First-principles data

LiIn$_7$ (P$\bar{6}$m2, #187) by DFT (PBE) (remark: doubtful: it includes the strain energy of another functional's geometry) => heat of formation -0.03 eV/atom
Fe2CoPdNi4 (Pmmm) by SevenNet-0 (machine-learned potential) => atomic volume 11.7 A^3/atom
Ti2NbTa2Si5 (R3m) by DFT (PBE) => mass per unit volume 6.817 g/cm3, ⟨d$_{NN}$⟩ 2.556 Å, unit cell dimension a 3.622 Å, length of lattice vector c 44.45 Å, ⟨d⟩ from the Nb site to its 6 NNs 2.574 Å
BiSb$_3$Se$_4$Te$_2$ (Pm, #6), (001) biaxial strain, ε = -3% by HSEsol (remark: doubtful: the step to a band edge, which was taken from another method's bands, may not hold here) => calculated minimum direct energy gap 0.570 eV